Compound, Symmetry, Case, Functional, Remark, Result, lab value
LaScAl₂O₆, P4/mmm, -, DFT (PBE), doubtful, hole mass (harmonic mean over directions) 0.848 m_e, -
HZO, P4̄m2, -, WC, doubtful, hole mass (harmonic mean over directions) 1.650 m_e, -
GaAl₂As₃, I4̄m2, +2% uniaxial deformation along [001], TASK, -, hole mass (harmonic mean over directions) 0.249 m_e, -
PbAs₂S₄, Pnma, under an applied pressure of 4 GPa, DFT (PBE), -, hole mass (harmonic mean over directions) 0.637 m_e, -
ScInGa₂O₆, P3̄m1, -, DFT (PBE), -, hole mass (harmonic mean over directions) 2.210 m_e, -
InAl₂GaPAs₃, Pm, "ε_biax = +1.5% in the (001) plane, all other strains zero", DFT (PBE), doubtful, hole mass (harmonic mean over directions) 0.127 m_e, -
ScInO₃, R32, -, r²SCAN+rVV10, -, hole mass (harmonic mean over directions) 1.430 m_e, -
SrPbTi₂O₆, P4/mmm, -2% uniaxial deformation along [001], WC, doubtful, hole mass (harmonic mean over directions) 1.619 m_e, -
orthorhombic silicon diselenide, Ibam, -, r²SCAN+rVV10, -, hole mass (harmonic mean over directions) 1.276 m_e, -
B1 rubidium fluoride, -, -2% biaxial strain parallel to (110), GLLB-SC, doubtful, hole mass (harmonic mean over directions) 2.913 m_e, -
InGa₃P₄, P3m1, -, DFT (PBEsol), -, hole mass (harmonic mean over directions) 0.258 m_e, -
α-tin monosulfide, Pnma, +1% uniaxial deformation along [001], rev-vdW-DF2, -, "hole mass (harmonic mean over directions) 0.309 m_e; energy relative to the unstrained cell 0.149 meV/atom; uniaxial stress, positive in tension 0.231 GPa", "unstrained SnS (orthorhombic, Pnma): hole mass 0.95 m_e (density-of-states)"
Cd₄ZnSe₅, I4̄m2, -0.8% uniaxial deformation along [001], mBJ, -, hole mass (harmonic mean over directions) 0.425 m_e, -
HgInGaTe4, I-4, +2.25% biaxial strain in the (001) plane, DFT (PBEsol), -, hole mass (harmonic mean over directions) 0.153 m_e, -
sillimanite (Al₂SiO₅), -, +1.5% biaxial strain parallel to (100), DFT (PBEsol), -, "hole mass (harmonic mean over directions) 2.371 m_e; energy relative to the unstrained cell 4.258 meV/atom; mean in-plane stress, positive in tension 4.486 GPa", -
marcasite-type osmium diantimonide, -, -, GLLB-SC, -, hole mass (harmonic mean over directions) 0.365 m_e, -